α-cristobalite SiO2(101) with 4.9 single silanols per nm², reaction O-AlMeCl* + OH → O-AlCl(OH)* + Me (ligand's substitution by a radical; following O-H* + AlMe2Cl → O-AlMeCl* + CH4; the grafted Al is bonded to one O and one OH of the surface), 1.63 nm² cell | ωB97M-V//r2SCAN+rVV10 (remark: not checked against measurements; a barrierless path may exist; the saddle may be that of another motion; the surface has already gained unpaired spins) | activation barrier (from the adsorbed state) 0.19 eV